| compound | space group | theory | result |
|---|---|---|---|
| CsIn2VCl6 | No. 14 | r2SCAN+U+rVV10 | ⟨V_Bader⟩(Cs) 38.9 Å3; ⟨V_Bader⟩(In) 31.0 Å3; ⟨V_Bader⟩(V) 9.5 Å3; ⟨V_Bader⟩(Cl) 29.4 Å3 |
| SmCoGe | No. 62 | r2SCAN | ⟨V_Bader⟩(Sm) 18.5 Å3; ⟨V_Bader⟩(Co) 15.6 Å3; ⟨V_Bader⟩(Ge) 21.5 Å3 |
| MgRuIn | No. 63 | r2SCAN | ⟨V_Bader⟩(Mg) 6.0 Å3; ⟨V_Bader⟩(Ru) 24.8 Å3; ⟨V_Bader⟩(In) 21.8 Å3 |
| CsMnP6O18 | No. 2 | r2SCAN+U | ⟨V_Bader⟩(Cs) 38.7 Å3; ⟨V_Bader⟩(Mn) 6.5 Å3; ⟨V_Bader⟩(P) 3.0 Å3; ⟨V_Bader⟩(O) 16.7 Å3 |
| Hf4RhGa3 | No. 25 | r2SCAN | ⟨V_Bader⟩(Hf) 15.5 Å3; ⟨V_Bader⟩(Rh) 23.6 Å3; ⟨V_Bader⟩(Ga) 20.5 Å3 |
| ScMnPt6 | No. 123 | r2SCAN | ⟨V_Bader⟩(Sc) 9.0 Å3; ⟨V_Bader⟩(Mn) 9.7 Å3; ⟨V_Bader⟩(Pt) 17.4 Å3 |
| SrPtWO6 | P312 | r2SCAN | ⟨V_Bader⟩(Sr) 17.7 Å3; ⟨V_Bader⟩(Pt) 12.9 Å3; ⟨V_Bader⟩(W) 8.8 Å3; ⟨V_Bader⟩(O) 14.6 Å3 |
| ordered LaTe0.5S0.5 | No. 166 | r2SCAN+rVV10 | ⟨V_Bader⟩(La) 23.8 Å3; ⟨V_Bader⟩(Te) 41.2 Å3; ⟨V_Bader⟩(S) 28.4 Å3 |
| Cu2PtAl | No. 119 | r2SCAN | ⟨V_Bader⟩(Cu) 11.9 Å3; ⟨V_Bader⟩(Pt) 22.2 Å3; ⟨V_Bader⟩(Al) 5.8 Å3 |
| Ba3MgIrO6 | No. 167 | r2SCAN | ⟨V_Bader⟩(Ba) 22.6 Å3; ⟨V_Bader⟩(Mg) 5.2 Å3; ⟨V_Bader⟩(Ir) 12.1 Å3; ⟨V_Bader⟩(O) 14.0 Å3 |
| La5IrS4 | No. 87 | r2SCAN+rVV10 | ⟨V_Bader⟩(La) 22.2 Å3; ⟨V_Bader⟩(Ir) 33.7 Å3; ⟨V_Bader⟩(S) 28.4 Å3 |
| Y5Ag3 | P4/mmm | r2SCAN | ⟨V_Bader⟩(Y) 21.9 Å3; ⟨V_Bader⟩(Ag) 32.3 Å3 |
| Na2Be2F7 | C2/m | r2SCAN | ⟨V_Bader⟩(Na) 8.7 Å3; ⟨V_Bader⟩(Be) 1.3 Å3; ⟨V_Bader⟩(F) 16.6 Å3 |
| Na2LiTiF6 | No. 14 | r2SCAN+U | ⟨V_Bader⟩(Na) 8.1 Å3; ⟨V_Bader⟩(Li) 3.0 Å3; ⟨V_Bader⟩(Ti) 7.9 Å3; ⟨V_Bader⟩(F) 14.4 Å3 |
| BaSrSiO4 | No. 11 | r2SCAN | ⟨V_Bader⟩(Ba) 24.8 Å3; ⟨V_Bader⟩(Sr) 16.5 Å3; ⟨V_Bader⟩(Si) 2.8 Å3; ⟨V_Bader⟩(O) 16.9 Å3 |
| Mg6GaSn | No. 123 | r2SCAN | ⟨V_Bader⟩(Mg) 10.1 Å3; ⟨V_Bader⟩(Ga) 53.8 Å3; ⟨V_Bader⟩(Sn) 55.3 Å3 |